Simulation summary

Calculations on MeSH adsorbed on bare α-MoO3(010) (associative (non-dissociative) adsorption at 0.77 nm⁻²) with r²SCAN+rVV10 (remark: not checked against measurements; the gap nearly closes, so it's sensitive to the cell and method) yield an adsorption energy, negative when adsorption is favourable of -0.34 eV. With rev-vdW-DF2//PBE0-D3(BJ), we obtain for the gas-phase reaction TiBr3 → TiBr2 + Br (remark: not checked against measurements) a reaction enthalpy Δ_rH at T = 298 K of 398.8 kJ/mol.